First-principles data

Q: What does PBE give for Si substituting for P in cristobalite-type BPO4 (I-4) (1 in 5)?
A: The net μ$_{spin}$ per cell is 1 μ_B and the max. atomic spin moment m$_{s}$ is 0.167 μ_B.

Task: estimate the PBE0@PBE result for trigonal MgZnSSe (P3m1, no. 156).
Answer: calculated largest spacing between adjacent energy levels near the Fermi level 3.392 eV and calculated occupied-unoccupied gap 3.392 eV

Q: What does PBE give for hexagonal NaAgCO$_{3}$ (P6$_{3}$/mmc, no. 194) (remark: doubtful)?
A: The harmonic mean of the directional hole effective masses is 1.721 m0.

Task: estimate the HSEsol result for the neutral strontium vacancy (7-fold site) in orthorhombic Sr$_{3}$GaP$_{3}$ (Cmce, no. 64) (28-atom cell) (remark: doubtful).
Answer: net μ$_{spin}$ per cell 0.500 μ_B and max. atomic spin moment m$_{s}$ 0.061 μ_B